vdW-DF-cx run on Rb2AgNbS4, (010)-cut slab, thickness ≈ 14 Å finished: theoretical electronic band gap = 1.7 eV
HSE06 hybrid DFT run on rhombohedral GeTe, Re_Ge, 1/27 substitution finished: lattice parameter a = 4.156 Å, length of lattice vector c = 11.01 Å, mean distance between the dopant and its 6 nearest neighbours = 2.775 Å, volume change per atom = -1.653 %
r2SCAN meta-GGA run on CoPd5Cu6Sn4 (Fmmm) finished: theoretical electronic band gap = 0.0 eV
GGA-PBEsol run on Mn5Si3-type Y5Si3, Gd_Y (15-fold site), 1/20 substitution finished: ΔE_sub = 0.1 eV